Simulation summary

[rev-vdW-DF2//r²SCAN+rVV10] pristine Nb(110) surface, reaction WF6 → WF5* + F* (dissociative adsorption), surface cell area 1.23 nm² (remark: not checked against measurements): reaction energy at the most stable site found, from separated reactants to product = -4.03 eV